Simulation summary

## Rh(cod)Cp adsorbed on Rh(111) precovered with 7.6 O per nm², 1.57 nm² cell, cod: 1,5-cyclooctadiene
rev-vdW-DF2 results
remark: this method missed its lab check on clean surfaces; the layer has a lower arrangement that the search missed; the search may have missed a lower arrangement of the layer
coverage-induced change in adsorption energy from the clean surface (positive if weaker): 0.16 eV

## HCOO on Ru(0001) in the presence of preadsorbed acac (2.5 ligands/nm²), 1.59 nm² cell, acac: acetylacetonate
rev-vdW-DF2 results
remark: this method missed its lab check on clean surfaces; the clean surface's cell may differ in width
coverage-induced change in adsorption energy from the clean surface (positive if weaker): -0.05 eV